Simulation summary

[MS1] Li1 Pd1 V2 (P4/mmm): ΔE_f = 0.02 eV/atom
[SevenNet-0 (machine-learned potential)] Fe5 Ga1 Zn2 (P4/mmm) (remark: without LO-TO splitting): top zone-centre optical mode = 251 cm-1
[HSE06] Li3 Nb1 S2 Se2 (Cmm2), +1.6% biaxial strain in (100), no Poisson relaxation: electron band mass = 1.73 m₀
[mBEEF] C2H6N10S2 (P-1): theoretical band gap = 2.52 eV
[DD-r²SCANH] Cd1 Cl6 Si1 (R-3): theoretical band gap = 4.69 eV
[r²SCAN] C8 Si3 Sn3 (R3m) (remark: doubtful: the average over energy may be far from the value at the Fermi level itself, and can even change the other way): N(E) within ~0.4 eV of E_F = 0.034 states/eV per atom
[r²SCAN] Ca3 O1 Si1 (Imma), +1% [010] uniaxial strain, lateral dimensions fixed: E(ε) − E(0) = 0.741 meV atom⁻¹, σ_uniaxial (tensile > 0) = 1.292 GPa
[r²SCAN] Co1 Ni2 Ta1 (Amm2) (remark: doubtful: two programs disagree under PBEsol): optical constant n at 589 nm = 4.731, optical constant k at λ = 193 nm = 2.571
[PBEsol+D3(BJ)] Ag1 Mg1 Rb1 Te2 (I-4m2): elastic modulus C33 = 51.13 GPa, elastic modulus C44 = 12.13 GPa, Voigt-Reuss-Hill Poisson ratio ν_VRH = 0.286, longitudinal acoustic velocity (polycrystalline average) = 3.024 km s⁻¹, v_t (polycrystal) = 1.654 km s⁻¹, Debye temperature from elastic constants = 178.8 K
[r²SCAN] Lu2CN2O2 (P-3m1): hole effective mass (harmonic mean over directions) = 2.129 m₀, G_Hill = 30.09 GPa, aggregate Young's modulus Y (VRH) = 84.28 GPa, elastic modulus C11 = 203.1 GPa, elastic modulus C12 = 103.5 GPa
[HSE06@PBE] monoclinic HfO2 (P21/c), -2.25% biaxial strain in the (001) plane, other dimensions held: theoretical band gap = 5.93 eV; vs experiment: unstrained HfO2 (monoclinic, P21/c): band gap 5.8 eV
[SOGGA] Cu4 Sc1 Ti1 (P4/mmm): theoretical band gap = 0.00 eV
[HSE06@PBE] Au1 Cs3 Ge4 (Pmmn): theoretical smallest valence-to-conduction band gap at the same k-point = 1.419 eV
[ωB97X] Hg4 Mg2 S1 Se5 (P3m1), -3% biaxial strain in (0001), no Poisson relaxation: theoretical band gap = 4.63 eV
[LDA] Fe1 Si2 (Fm-3m): N(E) within ~0.2 eV of E_F = 0.845 states/eV per atom, mean Fermi speed = 4.185 10⁵ m/s, E − E(Cmce) = 182.5 meV atom⁻¹
[HSE06] La2Pd4As3Sb (P-4m2): N(E) within ~0.2 eV of E_F = 0.352 states/eV per atom
[HSE06] Lu3 Pb7 (Cmmm): theoretical band gap = 0.00 eV
[r²SCAN+rVV10] AlSe2 (P-3m1) (remark: doubtful: it includes the strain energy of another functional's geometry): ΔE_f = -0.62 eV/atom
[PBEsol] F6 Mn1 Ti1 (P-1), -3% biaxial strain in (010), no Poisson relaxation: mean nearest-neighbour distance = 1.895 angstrom, smallest first-neighbour distance of titanium = 1.872 angstrom, longest Ti–neighbour distance in the first coordination sphere = 1.877 angstrom
[SevenNet-l3i5 (machine-learned potential)] La1 Ru1 Si2 (Cmcm) (remark: without LO-TO splitting): top zone-centre optical mode = 383 cm-1
[PBEsol] Ge1 Ir1 Ta1 (P-43m): bulk modulus B = 173 GPa
[r²SCAN] Fe4 Pt1 Zr5 (P4/mmm), non-spin-polarized: N(E) within ~0.4 eV of E_F = 0.608 states/eV per atom
[PBEsol+D3] AuS2Cl (C2221), +1% uniaxial strain along [100], other dimensions held: electron band mass = 0.45 m₀
[LDA] Co2 Nb1 Ru2 Ti1 (Imm2): N(E) within ~0.2 eV of E_F = 1.238 states/eV per atom